crystal & symmetry & case & method & remark & result \\
\hline
monoclinic BaSc2Si3O10 & No. 11 & nitrogen replacing oxygen, Wyckoff position 4f (0.46, 0.14, 0.17) & r2SCAN with HSE06 band edges & further charges may be stable & unpaired electron count at charge 0 1; unpaired electron count at charge -1 0.00 \\
trigonal BaSb2O6 & No. 162 & oxygen vacancy & r2SCAN with HSE06 band edges & - & unpaired electron count at charge +2 0.00; unpaired electron count at charge +1 1; unpaired electron count at charge 0 0.00; unpaired electron count at charge -1 1; unpaired electron count at charge -2 0.00 \\
BaPtCl6 & C2/c & interstitial Ba & r2SCAN+rVV10 with HSE06 band edges & further charges may be stable & unpaired electron count at charge +2 0.00; unpaired electron count at charge +1 1 \\
marcasite-type RuTe2 & No. 58 & tellurium vacancy & r2SCAN with HSE06 band edges & further charges may be stable & unpaired electron count at charge -1 1; unpaired electron count at charge -2 0.00 \\
triclinic MgGe2O5 & No. 2 & chlorine replacing oxygen, 2i site at (0.31, 0.36, 0.62) & r2SCAN with HSE06 band edges & - & unpaired electron count at charge +1 0.00; unpaired electron count at charge 0 1; unpaired electron count at charge -1 0.00 \\
Cs2ZrF6 & P-3m1 & Ba on Cs's site & r2SCAN with HSE06 band edges & further charges may be stable & unpaired electron count at charge +1 0.00; unpaired electron count at charge 0 1 \\
monoclinic RhSnS & No. 14 & bromine replacing sulfur & r2SCAN with HSE06 band edges & further charges may be stable & unpaired electron count at charge +1 0.00; unpaired electron count at charge 0 1 \\
triclinic InGa3O6 & No. 2 & iron replacing gallium, 2i site at (0.42, 0.69, 0.82) & r2SCAN with HSE06 band edges & - & unpaired electron count at charge +2 3; unpaired electron count at charge +1 4; unpaired electron count at charge 0 5 \\
monoclinic Sr3Al2As4 & No. 15 & magnesium replacing aluminum & r2SCAN+rVV10 with HSE06 band edges & further charges may be stable & unpaired electron count at charge 0 1; unpaired electron count at charge -1 0.00 \\
trigonal AgZnAlF6 & No. 163 & strontium replacing silver & r2SCAN with HSE06 band edges & further charges may be stable & unpaired electron count at charge +1 0.00; unpaired electron count at charge 0 1 \\
orthorhombic SrCaSi & No. 62 & calcium vacancy & r2SCAN with HSE06 band edges & further charges may be stable & unpaired electron count at charge +3 1; unpaired electron count at charge -2 0.00 \\
monoclinic Ba5SrO6 & No. 12 & lithium replacing strontium & r2SCAN with HSE06 band edges & - & unpaired electron count at charge +1 0.00; unpaired electron count at charge 0 1; unpaired electron count at charge -1 0.00 \\